MgAl3Si4 (Im-3m) by r2SCAN, for the best-conducting or the mean polarisation → Epl of the lowest plasmon mode (best-conducting or average polarization) 17.01 eV
Tb3PSe2 (Immm) by r2SCAN, for the best-conducting or the mean polarisation → Epl of the lowest plasmon mode (best-conducting or average polarization) 2.09 eV
BiTe (bismuth monotelluride) (R3m) by r2SCAN+rVV10, for the best-conducting or the mean polarisation (remark: above a zero of ε1 at 0.22 eV that is too damped to count) → Epl of the lowest plasmon mode (best-conducting or average polarization) 16.48 eV
Li3W2O7 (Cmc21), wavelength: 633, thickness: 10 by r2SCAN+rVV10, for the best-conducting or the mean polarisation → Epl of the lowest plasmon mode (best-conducting or average polarization) 1.70 eV